| compound | symmetry | system | method | remark | surface energy [J/m²] |
|---|---|---|---|---|---|
| CrV | No. 129 | (102) facet, NSP calculation | DFT (PBE) | - | 2.88 |
| LaRh2Si2 | I4/mmm | (112) surface | r2SCAN+rVV10 | - | 1.82 |
| Be4N12P6S | No. 1 | (10-1) facet | DFT (r2SCAN) | - | 1.44 |
| CsIr2Si2 | No. 139 | (001) facet | DFT (r2SCAN) | - | 0.35 |
| BaP2Ru2 | No. 139 | (001) facet, alt. termination | DFT (PBE) | - | 0.90 |
| InNi2Pr2 | No. 127 | (211) facet, NSP calculation | DFT (r2SCAN) | - | 1.05 |
| ScPS | Pnma | (001) surface | DFT (r2SCAN) | - | 0.80 |
| Al3IrLa3Ni2 | No. 189 | (21-31) facet, NSP calculation | DFT (r2SCAN) | - | 1.19 |
| ZrIr4Pt2Al3 | P4/mmm | (100) surface | DFT (r2SCAN) | - | 2.40 |
| T2-B2Mo5Si | - | (001) facet | r2SCAN+rVV10 | - | 3.18 |
| BaPt | No. 194 | (20-21) facet | DFT (PBE) | - | 0.63 |
| NbRuBi | F-43m | (100) surface | r2SCAN+rVV10 | - | 1.99 |
| HfRaS3 | No. 221 | (100) facet | r2SCAN+rVV10 | may be polar | 0.74 |
| HfNF | Fddd | (011) surface | DFT (r2SCAN) | - | 1.05 |
| KNb2S4 | Pmm2 | (010) surface, another cut | DFT (r2SCAN) | - | 0.64 |
| tetragonal CuI | - | (001) facet | r2SCAN+D4 | - | 0.12 |